First-principles data

* Fe3 Mn1 Ni3 Pt1 in Imm2, orthorhombic: HSE06 calculated bandgap 0.00 eV
* Fe1 Ge1 Rh2(100) slab in I4/mmm, tetragonal, thickness t = 4.0 Å: r2SCAN work function Φ 4.48 eV
* Hf1 S8 Ti7 in P-6m2, hexagonal: PBEsol ΔHf -1.64 eV/atom
* Hf5 Si3 in P6_3/mcm, hexagonal: LDA+SOC DOS within ~0.4 eV of EF 0.520 states/eV per atom
* Ba2 Hf1 Se4 in I4/mmm, tetragonal: r2SCAN ΔHf -2.04 eV/atom
* Ba1 Cu2 Sb2 Se6 in P-1, triclinic, neutral V_Cu, 33-atom supercell: r2SCAN average outward displacement of the defect's nearest neighbors 0.639 Å, maximum change in position of a host atom 1.354 Å
* Al3 As2 Sb1 in P6_3mc, hexagonal, neutral V_Sb, 48-atom supercell: PBEsol (remark: doubtful: the moment doesn't fit the electron count, so bands are partly filled on this k-mesh) net spin magnetisation per cell 0.778 μB, largest local magnetic moment (spin contribution) 0.085 μB
* germanium selenide (GeSe) in R-3m, rhombohedral, atomically thin sheet, layer count 1: WC CBM effective mass 0.30 m₀